Calculated properties

## Fe3Co2 (I4/mmm, no. 139)
PET-OMat-S (machine-learned potential) results
lowest zone-center optical phonon frequency (negative if imaginary): 164.7 1/cm

## GeSiN2O (Cc, no. 9), -1% strain applied along the [010] axis
PBEsol results
lowest zone-center optical phonon frequency (negative if imaginary): 165.6 1/cm
⟨ε∞⟩: 3.721
long-wavelength refractive index n∞ averaged over polarisation directions: 1.929

## Hf4C3Si (P63/mmc, no. 194)
PBEsol results
lowest zone-center optical phonon frequency (negative if imaginary): 43.19 1/cm

## YCuOS (P-6m2, no. 187)
PBEsol results
lowest zone-center optical phonon frequency (negative if imaginary): -127.5 1/cm

## ordered Sn0.5Si0.5O2 (P63mc, no. 186)
MACE-MPA-0 (machine-learned potential) results
lowest zone-center optical phonon frequency (negative if imaginary): -133.4 1/cm

## ScInN2 (Cm)
SevenNet-0 (machine-learned potential) results
lowest zone-center optical phonon frequency (negative if imaginary): 81.14 1/cm

## Ru2CuNi (Pmmm, no. 47)
PET-OMat-S (machine-learned potential) results
lowest zone-center optical phonon frequency (negative if imaginary): 106.3 1/cm

## hafnium diselenide (P63/mmc, no. 194)
rVV10 results
lowest zone-center optical phonon frequency (negative if imaginary): 16.94 1/cm